| Crystal | Space group | Case | Method | Remark | Result |
|---|---|---|---|---|---|
| wurtzite aluminum nitride | - | (Y_Al + Nᵢ) complex, charge +1, spin 1, about C1 symmetry, nucleus: Al with 4 N at 1.84 to 1.88 Å, 2.75 Å from the atom with the most spin | r2SCAN on HSE06 geometries | - | quadrupole coupling eQVzz/h of ²⁷Al 12.7 MHz; net spin on the atom (in its Voronoi cell) 0.040 electrons |
| decomposition of SiH₃CH₃* to CH₃* + SiH₃* on the (100) face of CoSi terminated by both cobalt and silicon and carrying 20.5 Co adatoms per square nanometer | - | surface cell area 1.17 nm² | harmonic transition-state theory on r2SCAN+rVV10//rev-vdW-DF2 | the same calculation in rev-vdW-DF2 missed its lab check on clean surfaces' barriers; the energy of spin polarization is rev-vdW-DF2's; an adsorbed state may be short-lived; the path may rise further; only an estimate, as no saddle converged; the slab's lower magnetic state isn't used; further bonds break past the saddle | log10 of the backward rate constant in s⁻¹ (300 °C, per site at unit coverages) 4.6 |
| Si0.5Ge0.5(100)-(2×1), with one Cl on each dimer atom | - | surface Si atom (bonded to Cl, Si and Ge, and to 2 O of the adsorbate; 1.3 Å below the adsorbate-free surface's top heavy atom) beside reacted H2O2 (split into 2 × OH (on Si)), coverage 0.82 per nm² | r2SCAN ΔSCF on r2SCAN+rVV10 geometries | one random arrangement of the alloy; other products may be lower | core-level Si 2p3/2 binding energy (from the vacuum level of the adsorbate-free surface, calibrated to one measured line) 107.03 eV; core-level Si 2p3/2 binding-energy shift (relative to the substrate's own line) 1.72 eV; initial-state part of the Si 2p3/2 shift (relative to the substrate's own line) 1.15 eV; final-state (screening) part of the Si 2p3/2 shift (relative to the substrate's own line) 0.57 eV |
| beta-gallium oxide | - | (C_O + Fe_Ga) complex, charge +3, spin 2, on the Ga site with 6 O at a mean 2.00 Å and the O site with 3 Ga at a mean 1.87 Å, about Cs symmetry, nucleus: C with 3 O at 1.29 Å and 1 Fe at 2.49 Å, part of the defect, 2.49 Å from the atom with the most spin | r2SCAN on HSE06 geometries | in a test radical the isotropic part was over 25% off the all-electron value | isotropic ¹³C hyperfine coupling a -1.36 MHz; axial ¹³C hyperfine coupling b (A∥ = a + 2b) 0.74 MHz |
| antipolar orthorhombic (Pbca) Hf0.75Zr0.25O2 with Mg on 3.12% of the cation sites and compensating vacancies on 1.56% of the O sites | - | stress-free, one quasi-random Hf23Zr8MgO63 cell | r2SCAN+rVV10 | not checked against measurements | energy relative to the polar Pca21 phase -17.6 meV per formula unit |
| clean alpha-Al₂O₃ (11̄02) | - | etch step *Al + *OH + HF(g) → *Al-F + H2O(g) (HF turning OH into H2O; once the site has reacted with 1 HF), 1.22 nm² surface cell | rev-vdW-DF2//r2SCAN+rVV10 | not checked against measurements; a better way to the gas may need less; a lower path may exist | overall barrier (largest rise from any state to a later one, desorption included) 2.97 eV |
| Cu(111) (clean surface) | - | In atom (bonded to 3 Cu of the surface) of reacted InI3 (split into In (on Cu) and 3 × I (on Cu)), adsorption density 1.14 nm⁻² | r2SCAN on r2SCAN+rVV10 geometries | other products may be lower | Bader charge of In (ground state) 0.50 e; Bader charge of In (with the core hole, counting its charge) 0.55 e; adsorbate's gain of Bader electrons with the core hole (which overstates the charge transfer) 0.93 |
| 4H-silicon carbide | - | (B_C + Mg_Si) complex, Si at the h site, C at the k site, total moment 2 μB for q = +1 and 1 μB for q = 0, metastable geometry for q = +1 | DFT-r2SCAN | one charge is never the lowest (negative U) | mass-weighted displacement ΔQ between the charge states (+1/0) 0.58 amu^½ Å; largest displacement of an atom between the charge states (+1/0) 0.04 Å |
| reaction AlH3(N(CH3)3)* → AlH3* + N(CH3)3* on Ir(111) precovered with 1.9 hfac per nm² | - | 1.61 nm² cell, hfac: hexafluoroacetylacetonate | harmonic transition-state theory on RPBE//rev-vdW-DF2 | the barrier may be too high, as the path starts above the reactants' lowest state; only an estimate, as no saddle converged; may be too fast, as any rise to the separated fragments isn't counted; further bonds break past the saddle | log10 of the reaction probability per collision from the gas (300 °C, if the layer doesn't block it) -0.2 |
| monoclinic hafnium oxide | P2₁/c, No. 14 | (Al_Hf + Sn_Hf) complex, charge 0, spin 1/2, about C1 symmetry, nucleus: Sn with 7 O at 2.03 to 2.37 Å, part of the defect, 2.28 Å from the atom with the most spin | DFT-HSE06 | a lower, rearranged state exists | net spin on the atom (in its Voronoi cell) -0.005 electrons; net s spin on the atom (in its PAW sphere) -0.002 electrons; net p spin on the atom (in its PAW sphere) -0.004 electrons; net d spin on the atom (in its PAW sphere) -0.003 electrons |
| bare GaAs(001)-c(4×4) (β structure) | - | neutral N atom on As's site, 1.28 nm² surface cell | ωB97M-V//r2SCAN+rVV10 | r2SCAN+rVV10 missed its lab check | segregation energy from the eighth atomic layer to the top atomic layer (negative if favourable) 0.99 eV; segregation energy from the eighth atomic layer to the second atomic layer (a threefold site next to one anion) (negative if favourable) -0.13 eV; segregation energy from the eighth atomic layer to the fourth atomic layer (negative if favourable) -0.74 eV; segregation energy from the eighth atomic layer to the sixth atomic layer (negative if favourable) 0.03 eV |
| amorphous multicomponent oxide with In, Ga and Zn cations in a mole ratio of 2:1:3 | - | Ga atom (bonded to 4 O; 3.95 Å from the defect) at an O vacancy (charge 0; the missing O was bonded to 1 In and 3 Zn; nearest metals In at 1.4 Å, Zn at 1.9 Å, Zn at 2.0 Å, Zn at 2.2 Å and Zn at 3.2 Å) | DFT-r2SCAN | not checked against measurements; a learned potential made the glass; with the core hole its sign may differ | initial-state Ga 1s binding-energy shift (relative to its element's mean in the defect-free film) -0.01 eV; initial-state Ga 1s binding-energy shift (relative to the same atom without the defect) -0.13 eV |